According to r²SCAN+rVV10, C8H16Au2N8Pt [P-1, No. 2] has a mean Bader basin volume (Pt) of 18.5 Å³, a mean Bader basin volume (Au) of 29.1 Å³, a mean Bader basin volume (C) of 9.5 Å³, a mean Bader basin volume (N) of 16.5 Å³ and a mean Bader basin volume (H) of 4.7 Å³.
At the DFT-r2SCAN level, SrU2S5 [P21/c, No. 14] shows a mean Bader basin volume (Sr) of 18.4 Å³, a mean Bader basin volume (U) of 19.0 Å³ and a mean Bader basin volume (S) of 25.5 Å³.
At the r²SCAN+rVV10 level, monoclinic Cr5Te8 shows a mean Bader basin volume (Cr) of 12.2 Å³ and a mean Bader basin volume (Te) of 33.4 Å³.
According to DFT-r2SCAN, Ag3ScSb3Se8 [R-3m, No. 166] has a mean Bader basin volume (Ag) of 19.2 Å³, a mean Bader basin volume (Sc) of 10.9 Å³, a mean Bader basin volume (Sb) of 21.7 Å³ and a mean Bader basin volume (Se) of 28.9 Å³.
At the DFT-r2SCAN level, Cu3PS4 [I-42m] shows a mean Bader basin volume (Cu) of 13.3 Å³, a mean Bader basin volume (P) of 11.7 Å³ and a mean Bader basin volume (S) of 21.4 Å³.
At the r²SCAN+rVV10 level, Li2HgSI2 [Cmc21, No. 36] shows a mean Bader basin volume (Li) of 4.0 Å³, a mean Bader basin volume (Hg) of 26.1 Å³, a mean Bader basin volume (S) of 32.2 Å³ and a mean Bader basin volume (I) of 54.5 Å³.
At the DFT-r2SCAN level, Sc4AsTe2Se [P2/m, No. 10] shows a mean Bader basin volume (Sc) of 11.9 Å³, a mean Bader basin volume (As) of 31.1 Å³, a mean Bader basin volume (Te) of 37.2 Å³ and a mean Bader basin volume (Se) of 30.1 Å³.
According to DFT-r2SCAN, BaSrGa [C2/m, No. 12] has a mean Bader basin volume (Ba) of 39.0 Å³, a mean Bader basin volume (Sr) of 31.1 Å³ and a mean Bader basin volume (Ga) of 51.2 Å³.